Computed values

| Crystal | Space group | Case | Method | Energy difference ΔE with respect to the P3m1 arrangement having 40% dissimilar-atom pairs [meV per atom] |
|---|---|---|---|---|
| Cd4S2SeTe | P3m1 | P3m1 order with 20% unlike pairs | DFT (PBEsol) | -1.722 |